According to ωB97X-D3(BJ), gaseous VCl3(NHMe)⁻ (triplet, anion of: trichloro(methylamido)vanadium) has a shortest central atom–ligand distance d(V–Cl) of 2.276 Å, a maximum centre-to-ligand V–Cl distance of 2.290 Å, a r(V-N) of 1.854 Å, a θ_min(Cl–V–Cl) of 110 deg, a maximum Cl-V-Cl angle of 112 deg and a minimum Cl-V-N angle of 101 deg.
According to ωB97X-D3(BJ), gaseous VCl3(SMe)⁺ (singlet, cation of: trichloro(methanethiolato)vanadium) has a shortest central atom–ligand distance d(V–Cl) of 2.047 Å, a maximum centre-to-ligand V–Cl distance of 2.069 Å, a r(V-S) of 2.097 Å, a θ_min(Cl–V–Cl) of 109 deg, a maximum Cl-V-Cl angle of 114 deg and a minimum Cl-V-S angle of 105 deg.